Within HSE06+D3, rhombohedral InGeTe3 in R-3, No. 148 is found to have a computed bandgap energy of 1.2 eV.

the tetragonal In2TeS4 (100) surface in I4/m, No. 87 (film thickness 14.5 Å) was studied in HISS+SOC, where its computed bandgap energy equals 2.7 eV.

Within SG4, the monoclinic Ge5S2Se2Te (010) surface in Cm, No. 8 (film thickness 3.9 Å) is found to have a computed bandgap energy of 0.9 eV.

Within v2-sregTM, Mg8CuAuO10 in P4/m is found to have a computed bandgap energy of 0.0 eV.

the tetragonal CaAgAsO4 (100) surface in I-4, No. 82 (film thickness 5.6 Å) was studied in HSE, where its computed bandgap energy equals 4.3 eV.

the tetragonal Sc3Pt2In (101) surface in P4/mmm, No. 123 (film thickness 12.6 Å) was studied in HSE, where its computed bandgap energy equals 0.0 eV.

Within HISS, the monoclinic PdAu2Sn2 (001) surface in C2/c, No. 15 (film thickness 13.1 Å) is found to have a computed bandgap energy of 0.0 eV.

rhombohedral Sr2La3ScSn2O12 in R3, No. 146 was studied in HSE, where its computed bandgap energy equals 5.5 eV.

Within OFR2, the tetragonal YCo4Sn6 (001) surface in I-42m, No. 121 (film thickness 9.3 Å) is found to have a computed bandgap energy of 0.0 eV.

the orthorhombic TiRu6Si5 (010) surface in Cmmm, No. 65 (film thickness 6.2 Å) was studied in GGA-PBEsol, where its computed bandgap energy equals 0.0 eV.

The (10-10) surface of Rb2LiRhBr6 in P-3m1 (12.6 Å film) was studied in r²SCAN, where its computed bandgap energy equals 1.8 eV.

A two-dimensional (2D) nanosheet of monoclinic TaMo4S10 in Cm, No. 8 (1L) was studied in r2SCAN+D3(BJ), where its computed bandgap energy equals 0.0 eV.

tetragonal Bi8O8Te3S in P4/mmm, No. 123 was studied in HSE, where its computed bandgap energy equals 0.2 eV.

Within HSE, monoclinic Ba2Zr3O8 in C2/m, No. 12 is found to have a computed bandgap energy of 5.5 eV.

the tetragonal TaMo6 (100) surface in I4/mmm, No. 139 (film thickness 6.3 Å) was studied in HISS, where its computed bandgap energy equals 0.0 eV.

Within r²SCAN, tetragonal InAl4N4As in I-4, No. 82 is found to have a computed bandgap energy of 2.0 eV.

Within HSE12s, AuRhGeS4 in Imma is found to have a computed bandgap energy of 1.4 eV.

monoclinic CuGaTeS in Cc, No. 9 was studied in WC, where its computed bandgap energy equals 0.5 eV.

the monoclinic Cs2SiH2F4 (010) surface in C2/m, No. 12 (film thickness 8.8 Å) was studied in HSE, where its computed bandgap energy equals 5.0 eV.

monoclinic Ta2Ru3Rh3 in Pm, No. 6 was studied in HSE, where its computed bandgap energy equals 0.0 eV.

Within HSE, the monoclinic TaNbN (010) surface in P2_1/m, No. 11 (film thickness 9.3 Å) is found to have a computed bandgap energy of 0.0 eV.

tetragonal Pb5MgSe3S3 in P4/mmm, No. 123 was studied in GGA-PBEsol, where its computed bandgap energy equals 0.2 eV.

CrMn2Ni in P4/mmm was studied in PBEsol+DMFT, where its computed bandgap energy equals 0.0 eV.

A (110) slab of cubic yttrium hexaboride (YB6) in Pm-3m, No. 221 (film thickness 14.4 Å) was studied in GGA-PBEsol, where its computed bandgap energy equals 0.0 eV.